Simulation summary

* α-aluminum oxide, (Hf_Al–Zr_Al) defect complex, charge -1, spin 1/2, about C1 symmetry, nucleus: Al with 6 O at 1.82 to 1.99 Å, 3.5 Å from the atom with the most spin: PBEsol on HSE06 geometries aluminum-27 nuclear quadrupole coupling eQV_zz/h -3.92 MHz, atomic spin population (Voronoi partitioning) 0.007 electrons
* wurtzite aluminum nitride, (Mg_Al–O_N) defect complex, charge +1, spin 1/2, about Cs symmetry, nucleus: Al with 4 N at 1.89 Å, 2.89 Å from the atom with the most spin: DD-PBE0 on HSE06 geometries aluminum-27 nuclear quadrupole coupling eQV_zz/h 0.95 MHz, atomic spin population (Voronoi partitioning) -0.005 electrons